AlVW$_{2}$O$_{8}$ [P2/c], (010) surface, top layer 4 O, then AlV / r²SCAN+U / surface formation energy 1.22 J/m²
fluorite-type calcium fluoride, interstitial Au (Au$_\text{i}$) diffusion, charge state +1 / hybrid DFT (HSE06) / migration barrier in all three dimensions 0.90 eV
stannite-type Cu$_{2}$CdSiTe$_{4}$, Al atom occupying a Si lattice site, in the growth regime where the defect forms most readily / r²SCAN+rVV10 with HSE06 band edges / E$_{form}$ (E$_{F}$ at midgap) 0.01 eV
GeS2 [P42/nmc], Cl on S's site, in the growth that favours it most / r²SCAN+rVV10 with HSE06 band edges / E$_{form}$ (E$_{F}$ at midgap) 1.10 eV
hafnium pyroarsenate (HfAs$_{2}$O$_{7}$) [P2$_{1}$/c], interstitial As, in the growth regime where the defect forms most readily / r²SCAN with HSE06 band edges (remark: further charges may be stable) / E$_{form}$ (E$_{F}$ at midgap) 2.84 eV
In2TeO6 [P321], (11-20) surface, ending in 2 In over 2 O, from the bulk band edges / hybrid DFT (HSE06) / electron affinity (EA) 5.12 eV
ordered Hf$_{0.5}$Zr$_{0.5}$O$_{2}$ [Pc], defect pair of a Ta atom occupying a Hf lattice site and a vacant Hf site, alloy with ordered site occupancy / hybrid DFT (HSE06) (remark: the host may rearrange around Ta_Hf–v_Hf(+1)) / μ$_{spin}$(q = +1) 0 μ_B
RbNa2TmF6 [R3, #146], Ba-for-Rb substitution (BaRb), in the growth that favours it most / r²SCAN with HSE06 band edges (remark: further charges may be stable) / formation energy in the +1 charge state with the Fermi level at the valence band maximum -6.88 eV / formation energy in the 0 charge state with the Fermi level at the valence band maximum 0.41 eV / formation energy in the -1 charge state with the Fermi level at the valence band maximum 9.53 eV